DFT results

DFT-HSE06 predicts that a (110)-oriented wolframite-type FeMoO₄ surface (10.7 Å film) (remark: doubtful: the run may have ended in a false, metastable or unconverged electronic or spin state) has a maximum spin magnetic moment on a single atom of 4.115 μB.